Computed values

Q: What does HSE06 give for a Sc substitutional in cubic diamond (carbon) (charge 0, spin 1/2, about Cs symmetry, nucleus: C with 4 C at 1.52 to 1.54 Å, 3.63 Å from the atom with the most spin, mean of 2 alike)?
A: The principal ¹³C hyperfine value (smallest in size) is 5.86 MHz, the principal ¹³C hyperfine value (middle in size) is 6.06 MHz, the principal ¹³C hyperfine value (largest in size) is 9.53 MHz and the core-polarization part of the isotropic ¹³C hyperfine coupling is -0.88 MHz.

Task: estimate the HSE06 result for an Os atom occupying a Si lattice site in 4H-silicon carbide (4H polytype, charge -1, spin 1/2, on the hexagonal site of Si, about Cs symmetry, nucleus: C with 3 Si at 1.83 to 1.84 Å and 1 Os at 2.06 Å, 2.06 Å from the atom with the most spin).
Answer: principal ¹³C hyperfine value (smallest in size) 0.84 MHz, principal ¹³C hyperfine value (middle in size) 1.05 MHz, principal ¹³C hyperfine value (largest in size) 15.2 MHz and core-polarization part of the isotropic ¹³C hyperfine coupling -4.33 MHz